Mg5Zn (space group P4/mmm, tetragonal), neutral Mg vacancy defect (site 2 of 3), 54-site supercell, μ_Zn at the Zn-rich limit by HSE06 (remark: doubtful: it includes the strain energy of another functional's geometry) → defect formation energy 0.86 eV